{"formula": "monoclinic AuGe4CdSb4", "sg": "P2, #3", "case": "at a pressure of 3 GPa", "xc": "WC", "DOS within ~0.2 eV of EF [states/eV per atom]": 0.416}
{"formula": "W2B", "sg": "I4/mcm", "xc": "LDA", "DOS within ~0.2 eV of EF [states/eV per atom]": 0.590}
{"formula": "BaNbAs2", "sg": "R-3m", "xc": "optB88-vdW", "DOS within ~0.2 eV of EF [states/eV per atom]": 0.702, "average Fermi velocity [10⁵ m/s]": 3.234}
{"formula": "rhombohedral LuMoN2", "sg": "R-3m, #166", "xc": "r²SCAN", "DOS within ~0.2 eV of EF [states/eV per atom]": 0.384, "average Fermi velocity [10⁵ m/s]": 4.551}
{"formula": "orthorhombic Sr2Au3Ag4", "sg": "Fmmm, #69", "case": "uniaxial strain ∥ [001]: +1.5%, transverse dimensions constant", "xc": "optB88-vdW", "DOS within ~0.2 eV of EF [states/eV per atom]": 0.343}
{"formula": "hexagonal WNi7", "sg": "P-6m2, #187", "xc": "SOGGA11", "DOS within ~0.2 eV of EF [states/eV per atom]": 1.248}
{"formula": "tetragonal NbOF2", "sg": "P4/mmm, #123", "xc": "r²SCAN+SOC", "DOS within ~0.2 eV of EF [states/eV per atom]": 0.475}
{"formula": "AuCu3-type YPd3", "xc": "WC", "DOS within ~0.2 eV of EF [states/eV per atom]": 0.545, "average Fermi velocity [10⁵ m/s]": 4.203}
{"formula": "orthorhombic molybdenum diphosphide (MoP2)", "sg": "Cmc21, #36", "case": "+1.6% biaxial strain parallel to (001), zero out-of-plane strain", "xc": "HSE", "DOS within ~0.2 eV of EF [states/eV per atom]": 0.126, "E_strain [meV per atom]": 10.98, "average of the two in-plane principal stresses (tension taken as positive) [GPa]": 7.321}
{"formula": "monoclinic Hg5S2SeTe2", "sg": "C2/m, #12", "xc": "r²SCAN", "DOS within ~0.2 eV of EF [states/eV per atom]": 0.380}
{"formula": "cubic Cr2Ru", "sg": "Fd-3m, #227", "xc": "OFR2", "DOS within ~0.2 eV of EF [states/eV per atom]": 0.769}
{"formula": "tetragonal WRu8", "sg": "I4/mmm, #139", "xc": "r²SCAN+rVV10", "DOS within ~0.2 eV of EF [states/eV per atom]": 1.065}
{"formula": "tetragonal URhSn5", "sg": "P4/mmm, #123", "xc": "GGA-PBEsol", "DOS within ~0.2 eV of EF [states/eV per atom]": 1.403, "spin polarization P close to the Fermi level [%]": 55.92, "maximum atom-resolved spin moment [μ_B]": 2.157}
{"formula": "Ta3W2Mo3", "sg": "Imm2", "case": "+1% biaxial strain in the (010) plane, other dimensions held", "xc": "GGA-PBEsol", "DOS within ~0.2 eV of EF [states/eV per atom]": 0.526, "E_strain [meV per atom]": 5.703, "average of the two in-plane principal stresses (tension taken as positive) [GPa]": 5.729}
{"formula": "monoclinic Sc2CoAlGe", "sg": "C2/m, #12", "xc": "r²SCAN", "DOS within ~0.2 eV of EF [states/eV per atom]": 0.615}
{"formula": "Ru3Ni", "sg": "Cmmm", "case": "on the lattice of Fe3Ni", "xc": "rMS-RPBEl", "DOS within ~0.2 eV of EF [states/eV per atom]": 1.426, "average Fermi velocity [10⁵ m/s]": 3.001}
{"formula": "trigonal Cu2Ag7", "sg": "P-31m, #162", "case": "at a pressure of 12 GPa", "xc": "rMS-RPBEl", "DOS within ~0.2 eV of EF [states/eV per atom]": 0.230}
{"formula": "Ca5Pt4", "sg": "C2/m", "xc": "r²SCAN-L", "remark": "doubtful: the k-mesh, or the interpolation on it, may be too coarse", "DOS within ~0.2 eV of EF [states/eV per atom]": 0.276}
{"formula": "tetragonal Co2PtNi", "sg": "P4/mmm, #123", "case": "-2.4% biaxial strain parallel to (001), zero out-of-plane strain", "xc": "GGA-PBEsol", "DOS within ~0.2 eV of EF [states/eV per atom]": 0.985, "average Fermi velocity [10⁵ m/s]": 3.481, "spin polarization P close to the Fermi level [%]": -54.92, "maximum atom-resolved spin moment [μ_B]": 1.711, "E_strain [meV per atom]": 25.66, "average of the two in-plane principal stresses (tension taken as positive) [GPa]": -15.16}
{"formula": "orthorhombic In5N2Sb3", "sg": "Imm2, #44", "case": "uniaxial strain ∥ [010]: +1.6%", "xc": "LDA", "DOS within ~0.2 eV of EF [states/eV per atom]": 0.263}
{"formula": "orthorhombic W2Mo", "sg": "Cmcm, #63", "xc": "r²SCAN", "DOS within ~0.2 eV of EF [states/eV per atom]": 0.453}
{"formula": "Sn4As3P", "sg": "Pm-3m", "xc": "HSE", "remark": "doubtful", "DOS within ~0.2 eV of EF [states/eV per atom]": 0.234}
{"formula": "B2 WMo", "case": "biaxially strained by -1% in the (001) plane", "xc": "LDA", "DOS within ~0.2 eV of EF [states/eV per atom]": 0.524, "average Fermi velocity [10⁵ m/s]": 6.618, "E_strain [meV per atom]": 6.122, "average of the two in-plane principal stresses (tension taken as positive) [GPa]": -6.112}
{"formula": "monoclinic Pt2Ni3Al5", "sg": "P2/m, #10", "case": "uniaxial strain ∥ [001]: +2.4%, transverse dimensions constant", "xc": "GGA-PBEsol", "DOS within ~0.2 eV of EF [states/eV per atom]": 0.360, "E_strain [meV per atom]": 5.979, "uniaxial stress (tension positive) [GPa]": 6.050}